Simulation summary

Task: estimate the HSE06 result for a near-interface N–H complex (N on the Ge site) in GeO2/Ge(001) (4.0 Å into the Ge from interface 1) (remark: one site in one model).
Answer: net magnetic moment (spin only) in charge state -1 1 μ_B and largest atomic Hirshfeld spin population, on Ge, charge state -1 0.14 μ_B

Q: What does HSE06 give for Ga on Si's site next to S on C's site in 4H-SiC [P63mc] (4H polytype, charge 0, spin 1/2, on the hexagonal site of C and the hexagonal site of Si, about C1 symmetry, nucleus: S with 3 Si at 2.16 to 2.19 Å and 1 Ga at 2.28 Å, part of the defect, 2.19 Å from the atom with the most spin) (remark: may not be the lowest state of this charge; the cell is far too small for this state; sensitive to the k-mesh)?
A: The e²Qq/h of ³³S is 6.48 MHz, the η is 0.35, the N↑ − N↓ in the atom's Voronoi cell is 0.025 electrons, the l = 0 projected spin population in the atom's PAW sphere is 0.011 electrons, the local p-channel spin population (PAW-sphere projection) is 0.004 electrons and the d-orbital spin population in the atom's PAW sphere is 0.003 electrons.

Task: estimate the RPBE result for N diffusion along the coincidence interface of Rh(111) with TiN(001) (matched at 16:11 surface cells, rotated by 4.3°, TiN strained by 2.4% and -0.8%) (remark: the same calculation in r2SCAN missed its lab check; an idealized interface).
Answer: substitutional N energy relative to the most stable N site there 0.89 eV and interstitial N energy relative to the most stable N site there 0.00 eV

Q: What does transition-state theory on HSE06-D3(BJ)//r2SCAN+rVV10 with a ωB97M-V cluster correction give for the reaction SiHCl3(g) → SiHCl2* + Cl* (dissociative adsorption; SiHCl2 goes to the Ge atom and Cl to the Sn atom) at neighbouring atoms of two dimers in one row (bare Ge and bare Sn) on H-terminated Ge(001)-(2×1) except at the reaction site (2.56 nm² cell) (remark: r2SCAN+rVV10 missed its lab check on barriers)?
A: The common logarithm of the barrier-crossing frequency per free site, in s⁻¹, from the gas at 1 Torr and 300 °C is 1.4, the common logarithm of the barrier-crossing frequency per free site, in s⁻¹, from the gas at 1 Torr and 400 °C is 1.3, the common logarithm of the barrier-crossing frequency per free site, in s⁻¹, from the gas at 1 Torr and 500 °C is 1.3, the log k (base 10, s⁻¹) referenced to the adsorbed state, T = 300 °C is 7.3, the log k (base 10, s⁻¹) referenced to the adsorbed state, T = 400 °C is 7.9 and the log k (base 10, s⁻¹) referenced to the adsorbed state, T = 500 °C is 8.4.

Task: estimate the r2SCAN-D4//ωB97X-D3(BJ) result for the pre-reaction complex of the gas-phase oxidative addition NiCl2 + CH3CH2I → Ni(C2H5)Cl2I (triplet) (remark: not checked against measurements).
Answer: enthalpy change from the free reactants at 298 K -71.6 kJ/mol

Q: What does r2SCAN give for an O atom (bonded to 2 In and 2 Zn; 3.79 Å from the defect) at an O vacancy (charge 0; the missing O was bonded to 3 In and 1 Zn; nearest metals Zn at 1.8 Å, In at 1.8 Å, In at 2.5 Å, In at 2.7 Å and Zn at 3.8 Å) in a-In-Zn-O (cation ratio In:Zn = 2:1) (remark: such values missed their lab check; a learned potential made the glass)?
A: The ¹⁷O NMR quadrupolar coupling parameter C_Q is -3.35 MHz and the quadrupole asymmetry parameter η is 0.13.

Q: What does rev-vdW-DF2 give for solid Zr(C8H13O3)4 (C8H13O3 has SMILES CC([O-])=CC(=O)OC(C)(C)C) (molecular crystal, space group I41/a, 2 formula units per primitive cell) (remark: this method missed its lab check on differences between like compounds; melting and decomposition are ignored; this method overstates metal-organics' vapor pressures, on average over tenfold; a very soft mode may overstate the entropy and pressure; this functional's sublimation energies depend on the pseudopotentials)?
A: The log10 of the vapor pressure in Pa at 200 °C is 0.2 and the log10 of the vapor pressure in Pa at 250 °C is 2.2.

Task: estimate the r2SCAN ΔSCF on r2SCAN+rVV10 geometries result for a surface N atom (bonded to 3 Ta, and to W of the adsorbate; 0.7 Å above the adsorbate-free surface's top heavy atom) beside intact adsorbed W(NtBu)2(NMe2)2 on clean cubic TaN(100) in a distorted geometry (coverage 0.65 per nm²) (remark: its lab check passed, but had no case like this; the thin slab distorts; the surface is metastable, as it has a lower form; the slab is probably too thin, so it may be 0.4 eV off; at best metastable, as a reacted form is lower; a bond of the surface opens).
Answer: N 1s core-level binding energy relative to EF (calibrated against one experimental peak) 397.00 eV, N 1s relative binding energy (substrate line set to zero) -1.43 eV, N 1s XPS shift due to initial-state effects, measured from the substrate's own peak -1.53 eV and N 1s XPS shift due to final-state effects, measured from the substrate's own peak 0.10 eV

Q: What does PBEsol give for Cl diffusion along the Σ7 (321)[-111] symmetric tilt grain boundary in fcc Ir (remark: the same calculation in r2SCAN missed its lab check)?
A: The Cl_Ir–V_Ir pair migration barrier along [-111] is 2.23 eV and the Cl_Ir–V_Ir pair migration barrier along [1-45] is 2.44 eV.

Q: What does LAK on r2SCAN geometries give for a Ga atom (bonded to 4 O; to 5 O without the defect; 2.00 Å from the defect) at an O vacancy (charge 0; the missing O was bonded to 1 In, 1 Ga and 2 Zn; nearest metals In at 1.5 Å, Zn at 1.8 Å, Ga at 2.0 Å, Zn at 2.5 Å and Ga at 3.6 Å) in amorphous indium gallium zinc oxide with an atomic ratio of In:Ga:Zn = 1:3:2 (remark: such values missed their lab check; a learned potential made the glass)?
A: The ⁷¹Ga C_Q is 17.6 MHz.

Q: What does HSE06 give for an interfacial In dangling bond backed by two P and one O, with H added, in HfO2 on In-terminated InP(001) (1.0 Å into the InP from interface 2, the lower cation-terminated (001) face of InP against HfO2) (remark: one site in one model)?
A: The net magnetic moment (spin only) in charge state 0 is 0.00 μ_B.

Task: estimate the r2SCAN on r2SCAN+rVV10 geometries result for intact adsorbed SiH3(NiPr2) on bare monoclinic HfO2(-111) (coverage 0.76 per nm²) (remark: at best metastable, as a reacted form is lower).
Answer: vacuum level (VL) shift due to the adsorbate, referenced to the adsorbate-free surface -0.30 eV